hybrid DFT (HSE06) gives a Ru dopant on a Si site (Ru_Si) in amorphous SiN (atomic ratio Si:N = 42.9:57.1) (remark: this method missed its lab check in oxides; a learned potential made the glass; only 3 of 6 sites gave a value) a SD of vertical charge transition level from E_VBM across defect sites (q: +2 → +1) of 0.30 eV.